Simulation summary

Crystal  Symmetry  Method  Remark  E − E_fluorite [meV per atom]
HfO2  Pca21, orthorhombic  LDA  doubtful: it includes the strain energy of another functional's geometry  -38.39
polar orthorhombic ZrO2  -  MACE-MPA-0 (machine-learned potential)  -  -51.48